Calculated properties

1. ZrBeB (space group Immm): DFT (r2SCAN) crystallographic density D_x 5.22 g/cm^3, formation energy with respect to competing phases 48 meV atom⁻¹, E_coh 5.83 eV atom⁻¹, total density of states (TDOS) at E_F 0.36 per eV per atom
2. PtBaPH (space group P2₁3, cubic): DFT (r2SCAN) crystallographic density D_x 8.03 g/cm^3, E_coh 4.19 eV atom⁻¹, total density of states (TDOS) at E_F 0.375 per eV per atom
3. HCN (space group Imm2, orthorhombic): optB86b-vdW crystallographic density D_x 1.15 g/cm^3, formation energy with respect to competing phases 488 meV atom⁻¹
4. ZnKSb (space group P4/nmm, tetragonal): HSE06+D3 crystallographic density D_x 4.68 g/cm^3
5. SrBi2Ta2O9 (space group I4/mmm): DFT (r2SCAN) crystallographic density D_x 8.93 g/cm^3, formation energy with respect to competing phases 21 meV atom⁻¹, E_coh 6.00 eV atom⁻¹ [observed: SrBi2Ta2O9 (orthorhombic layered perovskite, Cmc21): density 8.785 g/cm³ (theoretical density from lattice constants)]
6. BaIr2BP (space group P4/mmm): DFT (r2SCAN) crystallographic density D_x 9.94 g/cm^3, E_coh 5.95 eV atom⁻¹, total density of states (TDOS) at E_F 0.27 per eV per atom
7. AuLiCs₃I₅ (space group Cm, monoclinic): r2SCAN+rVV10 crystallographic density D_x 4.99 g/cm^3, E_coh 2.82 eV atom⁻¹
8. Ca₂NaN (space group P3̄m1, trigonal): DFT (r2SCAN) crystallographic density D_x 1.80 g/cm^3, formation energy with respect to competing phases 11 meV atom⁻¹, E_coh 3.17 eV atom⁻¹, total density of states (TDOS) at E_F 0.32 per eV per atom
9. FeLiK₃H₆ (space group R3̄m, rhombohedral): DFT (r2SCAN) crystallographic density D_x 1.81 g/cm^3, formation energy with respect to competing phases 75 meV atom⁻¹, E_coh 2.29 eV atom⁻¹
10. Rb2GeF6 (space group P63mc): DFT (r2SCAN) crystallographic density D_x 4.05 g/cm^3, formation energy with respect to competing phases -63 meV atom⁻¹, E_coh 4.19 eV atom⁻¹
11. V₄SiSb₂ (space group I4/mcm, tetragonal): r2SCAN+rVV10 crystallographic density D_x 6.76 g/cm^3, E_coh 4.72 eV atom⁻¹, total density of states (TDOS) at E_F 0.63 per eV per atom
12. NiLuP (space group P6̄m2, hexagonal): DFT-PBE crystallographic density D_x 9.02 g/cm^3, formation energy with respect to competing phases -79 meV atom⁻¹, E_coh 5.33 eV atom⁻¹, total density of states (TDOS) at E_F 0.45 per eV per atom
13. YN₃H₆ (space group R3̄, rhombohedral): r2SCAN+D3 crystallographic density D_x 2.19 g/cm^3
14. tetragonal SiS₂ (space group I4̄2d, tetragonal): r2SCAN+rVV10 crystallographic density D_x 2.35 g/cm^3, E_coh 4.40 eV atom⁻¹ [observed: SiS2 (Ibam): cohesive energy 4.21 eV per atom (heats of formation); SiS2 (orthorhombic, Ibam): density 2.02 g/cm³]
15. PtBa₄S₃ (space group P4/mmm, tetragonal): DFT (r2SCAN) crystallographic density D_x 5.28 g/cm^3, formation energy with respect to competing phases 38 meV atom⁻¹, E_coh 4.84 eV atom⁻¹
16. TlPd₂Li₃ (space group P4/mmm, tetragonal): DFT-PBE crystallographic density D_x 7.80 g/cm^3, formation energy with respect to competing phases 40 meV atom⁻¹, E_coh 2.73 eV atom⁻¹, total density of states (TDOS) at E_F 0.34 per eV per atom
17. CrFeP4 (space group P2/m): DFT (r2SCAN) crystallographic density D_x 4.68 g/cm^3, E_coh 4.00 eV atom⁻¹
18. SnIn₂CdTe₄ (space group I222, orthorhombic): r2SCAN+rVV10 crystallographic density D_x 6.68 g/cm^3, formation energy with respect to competing phases 124 meV atom⁻¹, E_coh 2.81 eV atom⁻¹, total density of states (TDOS) at E_F 0.06 per eV per atom
19. SrSiF₆ (space group R3̄, rhombohedral): DFT (r2SCAN) crystallographic density D_x 3.48 g/cm^3, formation energy with respect to competing phases 31 meV atom⁻¹, E_coh 5.25 eV atom⁻¹
20. SnLiAs (space group R3m, rhombohedral): DFT (r2SCAN) crystallographic density D_x 4.55 g/cm^3, formation energy with respect to competing phases 51 meV atom⁻¹, E_coh 2.94 eV atom⁻¹
21. Pd₄LuCa₃ (space group Im3̄m, cubic): DFT (r2SCAN) crystallographic density D_x 7.15 g/cm^3, formation energy with respect to competing phases 32 meV atom⁻¹, E_coh 4.09 eV atom⁻¹, total density of states (TDOS) at E_F 0.29 per eV per atom
22. CuZrGe (space group P6₃/mmc, hexagonal): DFT (r2SCAN) crystallographic density D_x 7.71 g/cm^3, formation energy with respect to competing phases 48 meV atom⁻¹, E_coh 5.08 eV atom⁻¹, total density of states (TDOS) at E_F 0.36 per eV per atom
23. CsMg4Ga2Ge2 (space group P4/mmm): DFT (r2SCAN) crystallographic density D_x 4.09 g/cm^3, E_coh 2.45 eV atom⁻¹, total density of states (TDOS) at E_F 0.393 per eV per atom
24. ThCr2Si2-type Ni₂KSe₂: DFT (r2SCAN) crystallographic density D_x 5.18 g/cm^3, formation energy with respect to competing phases 39 meV atom⁻¹, E_coh 3.67 eV atom⁻¹, total density of states (TDOS) at E_F 0.55 per eV per atom